DFT-r2SCAN run on amorphous In-Ga-Zn oxide (In:Ga:Zn = 3:2:1), Ga atom (bonded to 5 O; to 6 O without the defect; 2.13 Å from the defect) at an O vacancy (charge +2; the missing O was bonded to 3 In and 1 Ga; nearest metals Ga at 2.1 Å, In at 2.3 Å, In at 2.4 Å, In at 2.8 Å and Zn at 2.9 Å) (remark: such values missed their lab check; a learned potential made the glass; includes a lasting rearrangement of the glass) finished: quadrupole coupling C_Q of ⁷¹Ga = 9.4 MHz, field-gradient asymmetry η = 0.30
DFT-r2SCAN run on a-InGaZnO4 (low density, 5.53 g/cc), Ga atom (bonded to 5 O at 1.89 to 2.10 Å), defect-free, quenched sample 1 (remark: such values missed their lab check; a learned potential made the glass) finished: quadrupole coupling C_Q of ⁷¹Ga = 12.0 MHz, field-gradient asymmetry η = 0.78
HSE06 on r²SCAN geometries run on amorphous In-Ga-Zn oxide (In:Ga:Zn = 4:1:1), Ga atom (bonded to 4 O; to 5 O without the defect; 2.35 Å from the defect) at an O vacancy holding two H (charge 0; as two H on metals; the missing O was bonded to 3 In and 1 Ga; nearest metals In at 2.2 Å, In at 2.2 Å, In at 2.2 Å, Ga at 2.3 Å and In at 3.1 Å) (remark: such values missed their lab check; a learned potential made the glass) finished: quadrupole coupling C_Q of ⁷¹Ga = 13.4 MHz
HSE06 on r²SCAN geometries run on amorphous In-Ga-Zn oxide (In:Ga:Zn = 1:2:1), Ga atom (bonded to 4 O at 1.83 to 1.89 Å) (the higher in coupling of 2 such), defect-free, quenched sample 4 (remark: such values missed their lab check; a learned potential made the glass) finished: quadrupole coupling C_Q of ⁷¹Ga = 25.0 MHz
r²SCAN with semicore states run on amorphous InGaZnO_x (In/Ga/Zn molar ratio 1/4/1), Ga atom (bonded to 5 O at 1.83 to 2.02 Å), defect-free, quenched sample 1 (remark: such values missed their lab check; a learned potential made the glass) finished: quadrupole coupling C_Q of ⁷¹Ga = -20.4 MHz
HSE06 on r²SCAN geometries run on amorphous InGaZnO_x (In/Ga/Zn molar ratio 2/1/2), Ga atom (bonded to 4 O; 3.56 Å from the defect) (the higher in coupling of 2 such) at an O vacancy holding one H (charge +1; as H on metal; the missing O was bonded to 1 In and 2 Ga; nearest metals Ga at 2.1 Å, Ga at 2.4 Å, In at 2.7 Å, Zn at 3.2 Å and Zn at 3.2 Å) (remark: such values missed their lab check; a learned potential made the glass; the sign means little, as η is near 1) finished: quadrupole coupling C_Q of ⁷¹Ga = 17.5 MHz
DFT-r2SCAN run on amorphous In-Ga-Zn oxide (In:Ga:Zn = 1:3:2), Ga atom (bonded to 4 O at 1.81 to 1.92 Å), defect-free, quenched sample 1 (remark: such values missed their lab check; a learned potential made the glass) finished: quadrupole coupling C_Q of ⁷¹Ga = -14.6 MHz, field-gradient asymmetry η = 0.47
DFT-r2SCAN run on amorphous Ga2O3, Ga atom (bonded to 4 O at 1.83 to 1.89 Å), defect-free, quenched sample 1 (remark: such values missed their lab check; a learned potential made the glass) finished: quadrupole coupling C_Q of ⁷¹Ga = -7.9 MHz, field-gradient asymmetry η = 0.38
LAK on r²SCAN geometries run on amorphous In-Ga-O with In:Ga = 1:1, Ga atom (bonded to 4 O at 1.80 to 1.92 Å), defect-free, quenched sample 1 (remark: such values missed their lab check; a learned potential made the glass) finished: quadrupole coupling C_Q of ⁷¹Ga = -22.4 MHz
r²SCAN with semicore states run on amorphous Ga-Zn-O with Ga:Zn = 5:1, Ga atom (bonded to 5 O at 1.88 to 1.95 Å), defect-free, quenched sample 2 (remark: such values missed their lab check; a learned potential made the glass) finished: quadrupole coupling C_Q of ⁷¹Ga = 18.9 MHz
LAK on r²SCAN geometries run on amorphous In-Ga-O with In:Ga = 1:5, Ga atom (neighbours O at 1.95, 1.96, 1.98 and 1.99 Å; H at 1.72 Å; nearest metal Ga at 3.00 Å; 1.72 Å from the defect) at an O vacancy holding one H (charge +1; as H on metal; the missing O was bonded to 3 Ga; nearest metals Ga at 1.9 Å, Ga at 2.1 Å, Ga at 2.3 Å, In at 3.0 Å and Ga at 3.4 Å) (remark: such values missed their lab check; a learned potential made the glass) finished: quadrupole coupling C_Q of ⁷¹Ga = 16.6 MHz, field-gradient asymmetry η = 0.70
r²SCAN with semicore states run on amorphous InGaZnO_x (In/Ga/Zn molar ratio 3/1/2), Ga atom (bonded to 4 O at 1.83 to 1.89 Å) (the higher in coupling of 2 such), defect-free, quenched sample 5 (remark: such values missed their lab check; a learned potential made the glass) finished: quadrupole coupling C_Q of ⁷¹Ga = 25.9 MHz
LAK on r²SCAN geometries run on amorphous In-Ga-Zn oxide (In:Ga:Zn = 2:3:1), Ga atom (bonded to 4 O; to 5 O without the defect; 2.49 Å from the defect) at an O vacancy (charge 0; the missing O was bonded to 1 In and 2 Ga; nearest metals In at 1.4 Å, Ga at 2.0 Å, Ga at 2.5 Å, Zn at 3.5 Å and Ga at 3.5 Å) (remark: such values missed their lab check; a learned potential made the glass) finished: quadrupole coupling C_Q of ⁷¹Ga = -12.6 MHz
HSE06 on r²SCAN geometries run on amorphous InGaZnO_x (In/Ga/Zn molar ratio 1/1/4), Ga atom (bonded to 4 O; 2.41 Å from the defect) at interstitial H (charge +1; as a hydroxyl; nearest metals Zn at 2.3 Å, Ga at 2.4 Å, Ga at 2.7 Å, Zn at 2.8 Å and Zn at 3.2 Å) (remark: such values missed their lab check; a learned potential made the glass; includes a lasting rearrangement of the glass) finished: quadrupole coupling C_Q of ⁷¹Ga = 10.8 MHz
HSE06 on r²SCAN geometries run on amorphous Ga-Zn-O with Ga:Zn = 2:1, Ga atom (bonded to 4 O; 3.99 Å from the defect) at interstitial H (charge -1; as H on metal; nearest metals Ga at 1.6 Å, Ga at 1.9 Å, Ga at 2.6 Å, Zn at 2.7 Å and Zn at 3.2 Å) (remark: such values missed their lab check; a learned potential made the glass; usually not the lowest form at this charge) finished: quadrupole coupling C_Q of ⁷¹Ga = -14.5 MHz
LAK on r²SCAN geometries run on amorphous In-Ga-Zn oxide (In:Ga:Zn = 1:1:2), Ga atom (bonded to 4 O; 4.00 Å from the defect) at an O vacancy holding one H (charge +1; as H on metal; the missing O was bonded to 1 In and 2 Zn; nearest metals Zn at 1.8 Å, Zn at 1.9 Å, In at 2.8 Å, Zn at 2.8 Å and Zn at 3.3 Å) (remark: such values missed their lab check; a learned potential made the glass; the sign means little, as η is near 1) finished: quadrupole coupling C_Q of ⁷¹Ga = 17.3 MHz
r²SCAN with semicore states run on amorphous Ga-Zn-O with Ga:Zn = 1:1, Ga atom (bonded to 4 O at 1.82 to 1.88 Å), defect-free, quenched sample 2 (remark: such values missed their lab check; a learned potential made the glass) finished: quadrupole coupling C_Q of ⁷¹Ga = 15.3 MHz
DFT-r2SCAN run on amorphous InGaZnO_x (In/Ga/Zn molar ratio 2/1/1), Ga atom (bonded to 5 O; to 6 O without the defect; 2.80 Å from the defect) at interstitial H (charge -1; as a hydroxyl; nearest metals Ga at 2.4 Å, Ga at 2.7 Å, In at 2.7 Å, Ga at 2.8 Å and Ga at 3.1 Å) (remark: such values missed their lab check; a learned potential made the glass; the structure isn't a minimum in HSE06; it may ionize in a larger cell; metals trap two of the electrons, and in HSE06 such forms are almost never as stable as charge +1) finished: quadrupole coupling C_Q of ⁷¹Ga = -16.7 MHz, field-gradient asymmetry η = 0.41
LAK on r²SCAN geometries run on amorphous In-Ga-O with In:Ga = 3:1, Ga atom (bonded to 4 O; 3.15 Å from the defect) at interstitial H (charge -1; as a hydroxyl; nearest metals In at 2.6 Å, Ga at 2.8 Å, Ga at 2.8 Å, In at 2.9 Å and Ga at 3.0 Å) (remark: such values missed their lab check; a learned potential made the glass; it may ionize in a larger cell; metals trap two of the electrons, and in HSE06 such forms are almost never as stable as charge +1) finished: quadrupole coupling C_Q of ⁷¹Ga = 22.8 MHz
HSE06 on r²SCAN geometries run on amorphous In-Ga-Zn oxide (In:Ga:Zn = 1:3:6), Ga atom (bonded to 4 O; 3.93 Å from the defect) at an O vacancy (charge 0; the missing O was bonded to 2 In, 1 Ga and 1 Zn; nearest metals Zn at 1.8 Å, In at 1.8 Å, Ga at 2.3 Å, In at 2.6 Å and Zn at 3.3 Å) (remark: such values missed their lab check; a learned potential made the glass; it may ionize in a larger cell) finished: quadrupole coupling C_Q of ⁷¹Ga = 18.7 MHz